First-principles data

Calculations on Mg$_2$GaSn$_3$ [P4/mmm, no. 123] with r²SCAN yield an interband part of Im ε(ω) at a photon energy of 0.5 eV of 120, an interband part of Im ε(ω) at a photon energy of 0.75 eV of 70, an interband part of Im ε(ω) at a photon energy of 1 eV of 37, an interband part of Im ε(ω) at a photon energy of 1.25 eV of 27, an interband part of Im ε(ω) at a photon energy of 1.5 eV of 31 and an interband part of Im ε(ω) at a photon energy of 2 eV of 22.

With r2SCAN+U, we obtain for BaCaNiF$_7$ [P2$_1$/c, no. 14] an E$_{hull}$ of 58 meV atom⁻¹ and a D$_{calc}$ of 4.38 g/cc.

With r²SCAN, we obtain for LaMgGeF [P4/nmm, no. 129] a K$_0$ of 75 GPa.

With r2SCAN+rVV10 shifted to the HSE06 gap, we obtain for Rb$_2$NaPaTe$_4$ [P2/m, no. 10] a refractive index in the long-wavelength limit of 2.46, an electronic dielectric constant of 6.07, a refractive index at a wavelength of 589 nm of 2.78, a zero-frequency electronic birefringence Δn(0) of 0.286, a birefringence Δn at 589 nm of 0.426 and a threshold energy for direct absorption of 1 per micrometer of 1.83 eV.

Calculations on FrLuTe$_4$ [P4/nbm, no. 125] with r2SCAN+rVV10 yield a shortest Te–Te bond length of 2.81 Å, a NN Lu–Te separation of 3.15 Å and a NN Fr–Te separation of 3.96 Å.

With r²SCAN, we obtain for LaRhIrGe2 [P4/nmm] (remark: metallic, and in good metals electrons carry most of the heat) a K/G of 2.99, a longitudinal wave speed c$_L$ of 4.60 km s⁻¹, a shear sound velocity of 2.21 km s⁻¹, an average speed of sound of 2.49 km s⁻¹, a Debye temperature θ$_D$ of 279 K and a κ$_L$,min of 0.71 W/m-K.

With r²SCAN, we obtain for Zr$_2$CN [P4/mmm, no. 123] a CIELAB lightness L* of 57, a CIELAB a* of 17, a CIELAB yellow-blue coordinate b* of 0.00 and a CIE 1976 a,b chroma of 17.

With r²SCAN, we obtain for Ca$_2$UPuN$_4$ [P2/m, no. 10] a N(E$_F$) of 0.19 per eV per atom.

With r2SCAN+rVV10, we obtain for CsTlSiSe$_3$ [P-1, no. 2] a ⟨V$_{Bader}$⟩(Cs) of 37.9 Å³, a ⟨V$_{Bader}$⟩(Tl) of 33.7 Å³, a ⟨V$_{Bader}$⟩(Si) of 8.6 Å³ and a ⟨V$_{Bader}$⟩(Se) of 38.3 Å³.

With r2SCAN+U, we obtain for Tl2PuO4 [C2/m] an E$_{hull}$ of 141 meV atom⁻¹ and a D$_{calc}$ of 8.99 g/cc.

With r2SCAN+U, we obtain for Ba3CuSb2O9 [Cc] a modulus of the Cu atomic spin moment with SO coupling of 0.69 μB.

Calculations on Pt2Ag7Au2 [C2/m] with r²SCAN yield a mean Bader charge on platinum atoms of -0.37 e, a mean Bader charge on silver atoms of 0.18 e and a mean Bader charge on gold atoms of -0.25 e.

With r²SCAN, we obtain for Hf$_3$Mo$_3$AsP$_2$ [P-62m, no. 189] a N(E$_F$) of 0.37 per eV per atom.

With r2SCAN with spin–orbit coupling, we obtain for zirconium tungsten molybdate [P3m1, no. 156] a hole-band spin splitting of 0.00 meV and a spin splitting of the conduction band of 0.00 meV.

With HSE, we obtain for Rb$_6$Pd$_3$Br$_4$Cl$_8$ [Amm2, no. 38] a computed VBM–CBM gap of 2.76 eV.

With r²SCAN, we obtain for LuCoGa5 [P4/mmm] a principal EFG component V$_{zz}$ at the Lu site of -2.44 ×10²¹ V/m², a quadrupole asymmetry parameter for lutetium of 0.00, a magnitude of C$_Q$(Lu) of 206 MHz, a highest NQR transition frequency for Lu of 44.2 MHz, a principal EFG component V$_{zz}$ at the Co site of -0.20 ×10²¹ V/m² and a quadrupole asymmetry parameter for cobalt of 0.00.

Calculations on Ca$_2$PdInO$_6$ [P2$_1$/c, no. 14] with r²SCAN yield a maximum ρλ over the transport axes of 52.9 ×10⁻¹⁶ Ω m² and a charge-current spin polarization P$_j$ of -94 %.

Calculations on SrGaAs [Pnma, no. 62] with r2SCAN+rVV10 yield an interband part of Im ε(ω) at a photon energy of 3 eV of 16 and an interband part of Im ε(ω) at a photon energy of 5 eV of 8.3.

Calculations on LaIr3Si7 [R-3c] with r²SCAN yield a Si 3p electron count per atom (filled states) of 2.6 and a VBM-referenced center of mass of the occupied Si 3p partial DOS of -4.97 eV.

Calculations on YOCl [R-3m] with r2SCAN+rVV10 yield an energy separation between the two highest valence bands of 0.35 eV.

Calculations on Y$_3$Rh$_2$Ga$_4$ [C2/m, no. 12] with r²SCAN yield an elastic constant C$_{44}$ of 48.6 GPa, an elastic constant C$_{55}$ of 42.2 GPa, an elastic constant C$_{66}$ of 47.8 GPa, an elastic constant C$_{15}$ of -19.5 GPa, an elastic constant C$_{25}$ of -8.0 GPa and an elastic constant C$_{35}$ of -16.2 GPa.

With r2SCAN+rVV10 shifted to the HSE06 gap, we obtain for C$_{15}$H$_{13}$NO$_2$ [P-1, no. 2] a computed absorption onset relative to the band gap of 0.07 eV, a threshold energy for direct absorption of 10 per micrometer of 2.48 eV, a direct absorption coefficient at 589 nm of 0.00 per μm and an ideal PCE at 0.5 μm absorber thickness (direct transitions only) of 14.4 %.

Calculations on SrCa [P4/mmm, no. 123] with r²SCAN yield an ε′(633 nm) of -8.9 and an imaginary part of the dielectric function at 633 nm of 4.2.

Calculations on Ti$_4$ZnSiN$_2$ [P-6m2, no. 187] with r²SCAN yield a principal EFG component V$_{zz}$ at the N site of 0.10 ×10²¹ V/m², a quadrupole asymmetry parameter for nitrogen of 0.00, a magnitude of C$_Q$(N) of 0.047 MHz and a highest NQR transition frequency for N of 0.035 MHz.

With r²SCAN, we obtain for Zr$_3$PdPt$_2$ZnAl$_2$ [Amm2, no. 38] a Zn 3d electron count per atom (filled states) of 9.9, an occupied Zn 3d band center relative to the Fermi level of -7.28 eV, an Al 3p electron count per atom (filled states) of 2.4 and an occupied Al 3p band center relative to the Fermi level of -3.03 eV.

Calculations on RhPdPt$_{14}$ [Amm2, no. 38] with r²SCAN yield a formation enthalpy of 0.02 eV per atom.

Calculations on LaPtSbO$_6$ [P312, no. 149] with r2SCAN shifted to the HSE06 gap yield a refractive index in the long-wavelength limit of 2.06, an electronic dielectric constant of 4.26, a refractive index at a wavelength of 589 nm of 2.11, a zero-frequency electronic birefringence Δn(0) of 0.092, a birefringence Δn at 589 nm of 0.103 and an Abbe's number of 30.

With r²SCAN, we obtain for BaZnBe2(BO3)2F2 [P-3] an elastic constant C$_{11}$ of 322 GPa, an elastic constant C$_{12}$ of 102 GPa, an elastic constant C$_{13}$ of 49.8 GPa, an elastic constant C$_{33}$ of 103 GPa, an elastic constant C$_{44}$ of 42.8 GPa and an elastic constant C$_{14}$ of -11.1 GPa.

With r²SCAN, we obtain for CoNi$_2$Zn [Pmmm, no. 47] a total magnetic moment per atom of 0.70 Bohr magnetons per atom.

With r²SCAN, we obtain for Fe$_6$RhIr [P4/mmm, no. 123] a modulus of the Rh atomic spin moment with SO coupling of 0.98 μB, a modulus of the Ir atomic spin moment with SO coupling of 0.78 μB and a total m$_s$ (with SOC) of 19.10 μB per formula unit.

Calculations on Pr3TaO7 [Cmcm] with r²SCAN yield a Pr 5d electron count per atom (filled states) of 1.2, a VBM-referenced center of mass of the occupied Pr 5d partial DOS of -2.28 eV, a Ta 5d electron count per atom (filled states) of 2.3, a VBM-referenced center of mass of the occupied Ta 5d partial DOS of -3.66 eV, an O 2p electron count per atom (filled states) of 4.9 and a VBM-referenced center of mass of the occupied O 2p partial DOS of -1.88 eV.

With r²SCAN, we obtain for Mn$_3$ZnC [Pm-3m, no. 221] a mean Bader charge on manganese atoms of 0.71 e, a mean Bader charge on zinc atoms of -0.43 e and a mean Bader charge on carbon atoms of -1.71 e.